Crystal & Space group & Case & Method & Remark & Result \\
\hline
wet-etch reaction in which aqueous HF2⁻ cleaves the Si-O bond of SiF3-OPO(OH)2 (a molecular model of phosphosilicate glass) & - & microsolvated by 3 extra waters, 1 mol/L etchant, associative route & PBE0-D3(BJ)/SMD//B3LYP-D4 & this method missed its lab check; the change with temperature is unreliable & log10 of the per-bond transition state theory rate in s⁻¹ at 80 °C in 1 M etchant 8.3 \\
gaseous FeBr2(CO)⁺ & - & sextet, cation of: dibromo(carbonyl)iron & ωB97X-D3(BJ) & - & Hirshfeld partial charge on iron 0.56 e; Hirshfeld atomic charge of each Br 0.07 e; sum of Hirshfeld atomic charges over the CO ligand 0.29 e; spin population (Hirshfeld) of the iron atom 3.95; Hirshfeld spin density on each bromine atom 0.49; Hirshfeld spin population of the CO ligand 0.07 \\
diamond cubic Si & Fd-3m & interstitial Al, charge +2, spin 1/2, about Td symmetry, nucleus: Si with 4 Si at 2.35 to 2.36 Å, 8.18 Å from the atom with the most spin, mean of 12 alike & HSE06 & the isotropic part lacks core polarization & isotropic HFCC of ²⁹Si -2.46 MHz; anisotropic HF interaction constant b for ²⁹Si (defined by A∥ = a + 2b) -0.15 MHz \\
gas-phase reaction SiF3(OCH2CF3) → SiF3 + OCH2CF3 & - & - & a collision-limit estimate on r2SCAN-D4//PBE0-D3(BJ) & not checked against measurements & log10 of the upper limit to the high-pressure-limit rate constant (s⁻¹) at 200 °C -34.3; log10 of the upper limit to the high-pressure-limit rate constant (s⁻¹) at 300 °C -24.9; log10 of the upper limit to the high-pressure-limit rate constant (s⁻¹) at 400 °C -18.2 \\
SiH4 on an initially clean (010) face of NiSi, orthorhombic Pnma cell, shortest axis b & - & adsorbed without dissociation, 0.89/nm² & rev-vdW-DF2 & the thin slab distorts; the surface is metastable, as it has a lower form; at best metastable, as a reacted form is lower in r2SCAN+rVV10 & shortest adsorbate–surface Si–Ni distance 2.31 Å \\
indium phosphide & #216 & shifted antiphase boundary on (110), laterally translated relative to the ideal structure, repeat distance of 30 Å & r²SCAN & not checked against measurements; a shift away from the gap comes only from the repetition & calculated band gap reduction 0.113 eV; valence-band offset relative to the perfect crystal (positive when the edge is higher) 0.147 eV; E_CBM − E_CBM(perfect crystal) 0.034 eV \\
dimolybdenum nitride & #141 & free-standing 0.37 nm thick (101) film, conduction along [1-1-1] at 300 K, slab of 6 atomic layers cleaved to leave Mo 0.94 Å above the underlying Mo/N plane on each face & r²SCAN & not checked against measurements; magnetic here, unlike the bulk, perhaps spuriously & ballistic Landauer conductance per width 4.18 G₀/nm; G_ballistic/A 0.863 ×10¹⁵ S/m²; ballistic conductance per unit area normalised by its bulk value 0.970; conductivity relative to bulk at the same constant relaxation time 0.860; majority-spin fraction of the ballistic conductance 48 % \\
pristine W(110) & - & reaction Si2Cl6 → Si(SiCl3)Cl2* + Cl* at a full inhibitor layer of (dimethylamino)trimethylsilane (bound by SiMe3(NMe2) → SiC5H14N* + ½ H2; 2.0 per nm²), supercell area 1.48 nm², p_gas = 10 Pa & transition-state theory on optB88-vdW//r2SCAN+rVV10 & not checked against measurements; from a constrained structure, not a true saddle; other bonds change too; the inhibitors move aside, over an unknown barrier; the top may be a constrained point on the way into the layer; with estimated vibrations & base-10 logarithm of the per-site net rate in s⁻¹ at 250 °C, assuming no competing reactions -5.4; base-10 logarithm of the per-site net rate in s⁻¹ at 400 °C, assuming no competing reactions -4.4; base-10 logarithm of the per-site net rate in s⁻¹ at 550 °C, assuming no competing reactions -3.7 \\
interstitial C at the asymmetric 53° grain boundary (12 -10 -2 3)/(-4 -6 10 13) in hcp Ru & - & site no. 1 of 123 in order of increasing energy from a machine-learning potential, 0.77 solutes per nm² & r2SCAN + Landauer transport & this method missed its lab check on pure metals' clean boundaries & RA_doped − RA_clean -0.006 fΩ m²; RA 0.781 fΩ m²; mean backscattering probability for electrons from the (12 -10 -2 3) grain 51.7 %; mean backscattering probability for electrons from the (-4 -6 10 13) grain 58.9 %; area-normalised Landauer conductance, G/A 0.7083 ×10¹⁵ S/m² \\
low-density a-InGaZnO4 (ρ = 4.75 g/cm³) & - & In atom (bonded to 5 O; to 6 O without the defect; 2.42 Å from the defect) at an O vacancy (charge 0; the missing O was bonded to 3 In; nearest metals In at 1.9 Å, In at 2.1 Å, In at 2.4 Å, Ga at 3.3 Å and Ga at 3.6 Å) & LAK on r2SCAN geometries & such values missed their lab check, which had only other elements; a learned potential made the glass & ¹¹⁵In quadrupole coupling C_Q (eQV_zz/h) 200 MHz \\
dissociative (e,2e) reaction of gas-phase BeO yielding Be⁺ and atomic O & - & - & B2GP-PLYP-D3(BJ)//ωB97X-D3(BJ) & not checked against measurements & reaction threshold energy from thermochemistry at 0 K 13.52 eV \\
(0001) surface of wurtzite CoO bearing 5.7 bridging OH groups per square nanometre, representing cobalt native oxide & - & reaction O-H* + Ru(tmm)(CO)3 → O-Ru(CO)3(tmm·H)* (Ru(tmm)(CO)3 = tricarbonyl(trimethylenemethane)ruthenium) at a full inhibitor layer of acetic acid (bound by AcOH + OH* → C2H3O2* + H2O; 5.7 per nm²), less one molecule per cell,, 1.40 nm² supercell & HSE06-D3(BJ)//r2SCAN+rVV10 & not checked against measurements; a higher saddle may lie on the way; an unconfirmed saddle & transition-state energy relative to the separated reactants 1.18 eV; surface reaction barrier starting from the adsorbed state 1.87 eV; change in transition-state energy due to the inhibitor (inhibited − uninhibited, most favorable site on each) 0.81 eV \\